DFT results

substitutional aluminum at the Hf site in the 180° polarization domain wall lying on (010) in Pca2_1 Hf0.5Zr0.5O2, tetragonal pattern conserved, polar layers in registry, cation order in alternating planes along c, ε_biax = -1% perpendicular to the polar axis, q = -1, defect at (0, 0, 0) in fractional coordinates of the non-polar parent cell, 53 Å² of wall per defect; r2SCAN+rVV10 (remark: not checked against measurements; the wall slides freely from some places; the wall is held partway through a step, so it depends on the defects' spacing; uncorrected for its images' field, which can attract the wall); defect binding energy at the domain wall, where positive values favour binding 0.364 eV
a proton bound to O at the 180° domain wall on (110) in polar orthorhombic (Pca21) Hf0.5Zr0.5O2, with the tetragonal pattern reversed and the polar layers in register, cations ordered in planes that alternate along c, charge +1, defect at (0.25, 0.75, 0.25) of the non-polar parent's cell, 3-fold O site, one defect per 74 Å² of wall; LDA on r2SCAN+rVV10 geometries (remark: not checked against measurements; uncorrected for its images' field, which can attract the wall); defect binding energy at the domain wall, where positive values favour binding 0.153 eV; magnitude of ΔE between the domains on either side of the wall 0.000 eV